[r2SCAN] tetragonal intermetallic CoRu3Al4 in I4/mmm, No. 139 (remark: metallic, and in good metals electrons carry most of the heat): bulk over shear modulus = 1.62, longitudinal sound speed = 6.85 km/s, transverse sound speed = 3.99 km/s, mean sound speed = 4.43 km/s, Debye temperature = 562 K, minimum lattice thermal conductivity = 1.5 W/(m K)
[r2SCAN] monoclinic intermetallic Ti2Au6Zn in C2/m, No. 12: absorption of a small sphere in water (400 to 700 nm) = 13 μm²/μm³, absorption of a small sphere in water (700 to 1350 nm) = 4.6 μm²/μm³
[r2SCAN] Ag(AsF6)F in Imma: electron mass (along a) = 0.76 m_e, electron mass (along b) = 36 m_e
[r2SCAN] Li2Ga2GeS6 in Fdd2: nearest neighbours (Ge–S) = 2.21 Å, nearest neighbours (Ga–S) = 2.23 Å, nearest neighbours (Li–S) = 2.50 Å